DFT results

Within GW (G0W0 from r2SCAN), SrAg$_2$Te$_2$ in P-3m1, trigonal is found to have a calculated band gap of 1.83 eV.
ordered Ba$_{0.5}$Sr$_{0.5}$FBr in P4mm, tetragonal was studied in DD-r2SCANH, where its calculated band gap equals 7.54 eV.
Within r²SCAN, ordered MgScMo$_{0.5}$W$_{0.5}$O$_4$ in C2/m, monoclinic (+1.5% uniaxial strain along [010]) (remark: not the ground state) is found to have a calculated band gap of 0.75 eV.
Within HSE06, ordered Ba$_{0.25}$Sr$_{0.75}$S in P4/mmm, tetragonal (at 2 GPa) is found to have a calculated band gap of 3.21 eV.
SrBO3 in P1 was studied in HSE06, where its calculated band gap equals 5.64 eV.
Cd2Ge2AsP3 in C2 (+1% uniaxial strain along [100]) was studied in DD-r2SCANH, where its calculated band gap equals 1.33 eV.
Cs$_2$SrZnBr$_6$ in Fm-3m, cubic was studied in evGW0@r2SCAN, where its calculated band gap equals 5.72 eV.
Within optB88-vdW, ordered In$_{0.6}$Ga$_{0.4}$As$_{0.8}$Sb$_{0.2}$ in R3m, rhombohedral (at 1.5 GPa) is found to have a calculated band gap of 0.00 eV.